Calculated properties

Q: What does SevenNet-0 (machine-learned potential) give for LiMgRbSe₂ in I4̄m2?
A: The formation energy from the elements is -1.3 eV atom⁻¹.

Task: estimate the AM05 result for Pt2Mg3 in P-3m1.
Answer: formation energy from the elements -0.6 eV atom⁻¹

Q: What does LDA give for Au₂GeS₂Se₂Sr in P2₁2₁2 (remark: doubtful: it includes the strain energy of another functional's geometry)?
A: The formation energy from the elements is -0.6 eV atom⁻¹.

Task: estimate the PBEsol result for TaNiAgAl in F-43m.
Answer: formation energy from the elements 0.0 eV atom⁻¹